Calculated properties

HSE06 on r²SCAN geometries run on InGaZnO₄ in the amorphous phase, O atom (bonded to 2 In and 2 Zn; 3.72 Å from the defect) at an O vacancy holding one H (charge -1; as H on metal; the missing O was bonded to 2 Ga and 2 Zn; nearest metals Zn at 2.0 Å, Ga at 2.0 Å, Zn at 2.0 Å, Ga at 2.4 Å and Zn at 3.3 Å) (remark: such values missed their lab check; a learned potential made the glass; metals trap two of the electrons, and in HSE06 such forms are almost never as stable as charge +1) finished: ¹⁷O NMR quadrupolar coupling parameter C_Q = -2.16 MHz